Computed values

Within r2SCAN+rVV10, Sn4As2Se in R3m is found to have a crystal density of 6.43 g/cc, an energy relative to competing phases of 44 meV/atom, an E_coh of 3.39 eV/atom and a density of states at the Fermi level of 0.20 per eV per atom.
trigonal TiSe2 in P-31m (element: Mg) was studied in derived from the filling of voids (a learned potential's choice of filling), where its Mg intercalation capacity equals 84 mAh/g.